DFT results

Task: estimate the r²SCAN result for Fe2NiGaN (P4/mmm).
Answer: absorptive part ε2 of the interband dielectric function averaged from 800 to 2500 nm 22

Task: estimate the r²SCAN result for Nb3AuC (Cmcm).
Answer: absorptive part ε2 of the interband dielectric function averaged from 800 to 2500 nm 44

Q: What does r²SCAN give for YCuAl₃ (I4mm, No. 107)?
A: The absorptive part ε2 of the interband dielectric function averaged from 800 to 2500 nm is 36.

Task: estimate the r²SCAN result for Y₂MgPd₅Zn₂ (P4/mbm, No. 127).
Answer: absorptive part ε2 of the interband dielectric function averaged from 800 to 2500 nm 42